Simulation summary

compound, space group, functional, result
Ta3PdPt2, P4/mmm, DFT-HSE06, density of states within about 0.2 eV of the Fermi level 0.480 states/eV per atom
UPdAl, P-62m, BEEF-vdW, density of states within about 0.2 eV of the Fermi level 1.685 states/eV per atom; spin polarisation near the Fermi level 60.16 %; largest spin moment on one atom 2.277 μB